First-principles data

crystal, symmetry, case, functional, average surface formation energy [J m⁻²], mean tensile surface stress τ (in-plane average) [N/m]
monoclinic C10H8Br4CdN2, #14, "(11-2) slab, top layer H (out of C5H4Br), then CH (out of C3NH2), CBr (out of CdC4H2Br2), C (out of C3NH2), C2H (out of C5H4Br), N, HBr (out of HBr2) and Cd and, on the other side, top layer Br (out of HBr2), then C3H3Br (out of C5H4Br), C2NH2 (out of C3NH2), CdC3H2Br (out of CdC4H2Br2), C2NH (out of C3NH2), C5H3Br (out of C5H4Br) and N", r2SCAN+rVV10, 0.20, 0.1
Y2Ru4IrB4, Fmmm, "(010) surface, ending in 2 B over 4 Ru and, on the other side, ending in Y2Ir over 2 B", r2SCAN, 2.02, 0.8
rhombohedral ordered Mg0.5Hg0.5Se, #160, "(01-18) slab, top layer MgHgSe2, then MgHgSe2", r2SCAN+rVV10, 0.45, 0.3
D023 titanium trialuminide, #139, "(101) slab, top layer Al, then Al, Al and Ti and, on the other side, top layer Al, then Al and Ti", r2SCAN, 1.95, 2.0
rhombohedral silver manganese chromium sulfide (AgMn3Cr8S16), #160, "(10-11) slab, top layer S (out of 3 S), then Cr, 3 S, S and Mn and, on the other side, top layer 2 S (out of 3 S), then S and Ag", r2SCAN, 0.84, 0.5
hexagonal terbium gold germanide (TbAuGe), #186, "(10-12) slab, top layer Au, then Ge and 2 Tb and, on the other side, top layer Ge, then Au and 2 Tb", r2SCAN, 1.16, 1.0
orthorhombic lutetium nickel boride (Lu2Ni3B6), #65, "(010) slab, top layer Lu, then Lu and, on the other side, top layer 2 B, then Ni3B2", r2SCAN, 2.81, -1.9
tetragonal manganese palladium sulfide (MnPd5S), #123, "(101) slab, top layer Pd, then Pd and MnS and, on the other side, top layer Pd, then Pd and Pd", r2SCAN, 1.40, 1.4